{"formula": "cubic Mg₃Au₄Sn", "sg": "Im3̄m, #229", "xc": "DFT-r2SCAN", "length of lattice vector a [Å]": 6.653}
{"formula": "tungsten ditelluride (WTe₂)", "case": "two-dimensional crystal", "xc": "HLE17", "ionisation energy [eV]": 5.8}
{"formula": "Ir3Pt", "sg": "R-3m", "case": "(11-20) surface, 4.1 Å film", "xc": "DFT-HSE06", "electron work function [eV]": 4.7}
{"formula": "orthorhombic Pd₁₀CdGaAs₂", "sg": "Pmmm, #47", "xc": "DFT-r2SCAN", "remark": "doubtful: the average over energy may be far from the value at the Fermi level itself, and can even change the other way", "average DOS within approximately ±0.4 eV of the Fermi level [states/eV per atom]": 0.296}